ordered Si0.5Sn0.5 (110) (No. 216), 6.4 Å layer with hydrogen surface passivation by PBE -> electron affinity 3.36 eV
GeHfO3, 2D slab by PBEsol+SOC -> electron affinity 3.03 eV
In2GaN3 (11-20) (No. 156), 6.8 Å slab by PBEsol -> electron affinity 4.62 eV
antifluorite Li2Se (Fm-3m), (111) surface, 17.4 Å film by PBEsol+SOC -> electron affinity 1.50 eV
ScSbSeTe2, sheet by HSE06 (remark: doubtful) -> electron affinity 3.27 eV
rock-salt barium selenide (110) (No. 225), 4.7 Å slab by HSE06@PBE -> electron affinity 1.62 eV [expt.: BaSe (cubic, Fm-3m): electron affinity 0.95 eV (298 K)]
ordered SrZr0.5Ti0.5O3 (100) (No. 87), 8.5 Å slab by PBE -> electron affinity 3.06 eV
ordered Ge0.5SiSn0.5C (100) (No. 119), 3.5 Å slab by r2SCAN -> electron affinity 3.60 eV
R8 silicon (11-20), 11.8 Å layer with hydrogen surface passivation by LDA -> electron affinity 4.09 eV
tin dioxide (SnO2) (No. 152), (0001) facet, 8.5 Å slab by HSE06@PBE -> electron affinity 5.62 eV [expt.: SnO2 (P42/mnm): electron affinity 4.8 eV]
6H-zinc sulfide (10-10) (No. 186), 7.8 Å slab by HSE06@PBE -> electron affinity 3.89 eV [expt.: ZnS (zincblende, F-43m): electron affinity 3.9 eV]
Janus PtSSe (No. 156), 2D slab, N = 2 layers by LDA (remark: doubtful) -> electron affinity 5.57 eV